| formula | symmetry | case | theory | result |
|---|---|---|---|---|
| CsAsS6 | Pmn21 | - | a learned potential, on slabs that it relaxed and DFT didn't | area-weighted surface energy of the Wulff shape (MLIP-relaxed slabs, no DFT relaxation) 0.17 J m-2; fractional contribution of the dominant facet family to the Wulff surface area, using MLFF-relaxed rather than DFT-relaxed slabs 26 %; Wulff shape flatness (MLIP-relaxed slabs, no DFT relaxation) 1.05; elongation of the Wulff construction from slabs optimized with a machine learning interatomic potential but not with DFT 1.18; Wulff shape sphericity (MLIP-relaxed slabs, no DFT relaxation) 0.93 |
| Mg2Cu8GdLiSi4Te4Se12 | Pm | - | HSEsol | volume per atom 23 Å³/atom |
| WMo2Ni3Pd3 | Pmmn | (111) surface, no spin | r2SCAN | workfunction 4.8 eV |
| MnMg2N2 | P-3m1 | - | HSE06 | computed VBM–CBM gap 1.7 eV |